ordered Sc0.25Ga0.25Al0.5N [Pm]
functional: PBE
mean electron effective mass: 0.31 m_e